TaNiCuAl (F-43m) / PBEsol / elastic modulus C44 93.50 GPa / νH 0.362 / longitudinal wave velocity of the polycrystalline aggregate 5.144 km/s / S-wave velocity of the polycrystalline material 2.390 km/s / Debye temperature from elastic constants 338.1 K
LaZnGa3 (I-4m2) / HSE06 / ΔHf -0.59 eV/atom
GaAlAsSb (P3m1), -3.6% biaxial strain in the (0001) plane, other dimensions held / r2SCAN / calculated band gap 0.53 eV
Ta2NbN3 (P-62c) / HSE03+SOC / calculated band gap 0.00 eV
ordered Cd0.25Hg0.75S0.75Te0.25 (Pmn21) / PET-OMat-S (machine-learned potential) / S-wave velocity of the polycrystalline material 1.479 km/s / Debye temperature from elastic constants 161.1 K
Zn2Cd2SSe2Te (P1) / PBEsol / average distance from Cd to its 4 nearest neighbors 2.649 angstrom
CdZn2HgSeTe3 (Cm), +2% biaxial strain in the (001) plane, other dimensions held / r2SCAN (remark: without LO-TO splitting) / highest-frequency Γ mode without LO–TO splitting 169 cm⁻¹
K3AlP2 (Ibam) / r2SCAN+SOC / harmonic mean of the directional hole effective masses 1.103 m₀